Calculated properties

Q: What does DFT (r2SCAN) give for an iridium-on-germanium substitution in kesterite Cu2ZnGeS4 (1 in 4)?
A: The lattice constant a is 5.318 Å, the lattice constant c is 10.45 Å, the mean distance from the doped site to its 4 nearest neighbours is 2.267 Å and the change in volume per atom is -0.324 %.

Q: What does DFT-PBEsol give for a (100)-oriented AuAsTe surface (space group C2/m) (5.9 Å film)?
A: The surface energy is 0.3 J/m2.

Q: What does SevenNet-0 (machine-learned potential) give for Ba7YAu2Ga2 (space group I4/mmm) (close pair)?
A: The interaction energy of the pair (negative for attraction) is -0.090 eV.

Q: What does hybrid DFT (HSE06) give for SrAu2SnS4 (space group I222)?
A: The energy of formation is -0.8 eV/atom.

Q: What does mBEEF give for an antimony-on-selenium substitution in Cd6SSe2Te3 (space group Pmm2) (1 in 4) (remark: doubtful: it includes the strain energy of another functional's geometry)?
A: The substitution energy is 2.0 eV.

Task: estimate the HSE12 result for an arsenic-on-bismuth substitution in YbAgBi (space group P6_3mc) (1 in 12) (remark: doubtful).
Answer: density of states within about 0.4 eV of the Fermi level 0.027 states/eV per atom

Task: estimate the hybrid DFT (HSE06) result for Ag2HgSiOTeSe2 (space group Cm).
Answer: energy of formation -0.5 eV/atom

Q: What does DFT-PBEsol give for Zr substituting for Ti (next to 2 Ge, 2 Mo, 3 Si and 4 Ti) in Ti5Mo5Ge3Si3 (space group Cm) (1 in 10)?
A: The density of states within about 0.4 eV of the Fermi level is 0.576 states/eV per atom.

Task: estimate the DFT (r2SCAN) result for Sc substituting for Zr in ZrGaAl2 (space group P4/mmm) (1 in 8).
Answer: density of states within about 0.4 eV of the Fermi level 0.400 states/eV per atom

Q: What does HSE12s+SOC give for a (11-20)-oriented NbCu2 surface (space group P6/mmm) (8.5 Å film)?
A: The calculated band gap is 0.0 eV.

Task: estimate the optB88-vdW result for Ti2Ir13Rh (space group Amm2) (far pair) (remark: doubtful: it includes the strain energy of another functional's geometry).
Answer: interaction energy of the pair (negative for attraction) 0.088 eV

Q: What does HISS give for a (100)-oriented GaB4As5 surface (space group Imm2) (3.5 Å film)?
A: The electron affinity is 3.8 eV.

Task: estimate the DFT (LDA) result for NbMoSe2Te2 (space group P-6m2).
Answer: density of states within about 0.4 eV of the Fermi level 0.616 states/eV per atom

Q: What does DFT (r2SCAN) give for a neutral missing francium atom in FrNa2P (space group Pmmn) (32-atom cell)?
A: The net spin moment of the cell is 1 μB and the largest spin moment on one atom is 0.141 μB.

Task: estimate the DFT-PBEsol result for the neutral aluminum self-interstitial in SrMg2Au4Al (space group R-3m) (32-atom cell).
Answer: density of states within about 0.4 eV of the Fermi level 0.344 states/eV per atom

Task: estimate the DFT (r2SCAN) result for ordered Ga0.6Al0.4P0.4Sb0.6 (space group R3m).
Answer: lattice constant a 4.156 Å and lattice constant c 51.02 Å

Task: estimate the hybrid DFT (HSE06) result for RuSnPb (space group Ima2).
Answer: energy of formation 0.0 eV/atom

Task: estimate the BEEF-vdW result for Ta4Ir (space group I4/m).
Answer: density of states within about 0.2 eV of the Fermi level 0.607 states/eV per atom

Task: estimate the WC result for Zn substituting for In in Mg3RhIn3 (space group P63/mmc) (1 in 12) (remark: doubtful: it includes the strain energy of another functional's geometry).
Answer: substitution energy 0.3 eV

Q: What does r2SCAN+SOC give for neutral antisite magnesium on the copper sublattice (site 4 of 4) in Mg3YCu8 (space group Cm) (36-atom cell)?
A: The density of states within about 0.4 eV of the Fermi level is 0.439 states/eV per atom.

Task: estimate the HISS result for the (001) surface of TaRh2 (space group Cmcm) (9.7 Å film).
Answer: calculated band gap 0.0 eV

Task: estimate the DFT (r2SCAN) result for a lead-on-zirconium substitution in ZrNb2CN2 (space group P-3m1) (1 in 4).
Answer: substitution energy 6.6 eV

Q: What does r2SCAN+SOC give for an aluminum-on-silicon substitution in TaNiSi (space group R-3m) (1 in 8)?
A: The density of states within about 0.4 eV of the Fermi level is 0.526 states/eV per atom.

Task: estimate the EAM (force field) result for a (110)-oriented WMo2Co2 surface (space group I4mm) (8.8 Å film).
Answer: surface energy 2.2 J/m2